Computed values

With MACE-MPA-0 (machine-learned potential), we obtain for the neutral Ge vacancy (VGe) (site 1 of 3) in ScGe₂ (C2/c) (48-atom cell, Ge-rich) an E_f of 1.11 eV.